According to HSE12s, Ta₂W₃Mo₂ [R-3m] ((0001) plane strained biaxially by -1%) has a volume per atom of 16.0 Å³/atom. According to DFT-r2SCAN, GaAl₄P₄As [R3m] (sheared by +3.6% between the [0001] and [11-20] axes) has a ⟨d_NN⟩ of 2.371 angstrom, a d_min(Ga–first shell) of 2.369 angstrom and a d_max from Ga to its first coordination shell of 2.391 angstrom.